At the HSE06 level, monoclinic LuMoO4 [C2/c] shows a magnetization M of 0.00 Bohr magnetons per atom.

At the r²SCAN level, cubic Ti3Al3C [Fd-3m] shows a magnetization M of 0.00 Bohr magnetons per atom.

At the HSE06+D3 level, trigonal Sr2In2SeS4 [P-3m1] shows a magnetization M of 0.00 Bohr magnetons per atom.

According to r²SCAN, monoclinic Cd3Se2S [Cc] has a magnetization M of 0.00 Bohr magnetons per atom.

According to r2SCAN+U, ZnPt3O6 [Cmmm] has a magnetization M of 0.00 Bohr magnetons per atom.

According to r²SCAN, hexagonal calcium monophosphide (CaP) [P-62m] has a magnetization M of 0.00 Bohr magnetons per atom.

According to r2SCAN+rVV10, rhombohedral CdInAsS [R3m] has a magnetization M of 0.00 Bohr magnetons per atom.

At the HSE06+D3 level, MgSb4Te7 [P-3m1] shows a magnetization M of 0.00 Bohr magnetons per atom.